DFT results

orthorhombic Fe4CaSr3O12 [#38]
functional: r²SCAN
cell length a: 7.602 angstrom
unit-cell parameter b: 7.618 angstrom
unit-cell edge length c: 7.635 angstrom

orthorhombic Co10V3Ta3 [#44]
functional: PET-OMat-S (machine-learned potential)
transverse sound velocity v_t of the polycrystalline aggregate: 2.656 km s⁻¹
θ_D from the mean sound velocity: 385.0 K

trigonal Ag2Pt3 [#164], (10-11) slab, d_slab = 9.4 Å
functional: r²SCAN
mean nearest-neighbour (NN) spacing: 2.706 angstrom
z_max − z_min of the slab's atomic positions: 9.426 angstrom
shortest interatomic distance: 2.644 angstrom

triclinic TaHf4SSe9 [#1]
functional: HISS
density of states within about 0.4 eV of the Fermi energy: 0.197 states/eV per atom

cadmium germanium phosphide chalcopyrite, zinc replacing germanium (ZnGe), 1 in every 8 substituted
functional: r²SCAN+rVV10
substitution energy: 1.22 eV

cubic Ni4PdW [#216], neutral vacant tungsten site (VW), 24-atom supercell, elemental reference states
functional: rVV10
formation enthalpy: 2.60 eV

orthorhombic WTaSi [#62], neutral vacant tungsten site (VW), 24-atom supercell, elemental reference states
functional: r²SCAN+SOC
remark: doubtful: it includes the strain energy of another functional's geometry
formation enthalpy: 0.85 eV

monoclinic Zn2HgTe3 [#9]
functional: HSEsol
calculated band-gap energy: 1.22 eV